Simulation summary

compound	space group	case	method	spin population summed over all Hf atoms [electrons]	spin population summed over all O atoms [electrons]	spin population summed over all W atoms [electrons]
monoclinic HfO2	P21/c	W on Hf's site, charge +1, spin 1/2, about C1 symmetry	DD-PBE0 on HSE06 geometries	0.03	0.21	0.76